First-principles data

crystal, system, method, remark, transition level above valence band of monoclinic HfO2 (+2/0) [eV]
O vacancy with 2 added H atoms near the monoclinic HfO2(001)/amorphous SiO2 interface, 0.7 Å from interface 1 in m-HfO2, r²SCAN, one site in one model; the same calculation in HSE06 missed its lab check, 2.87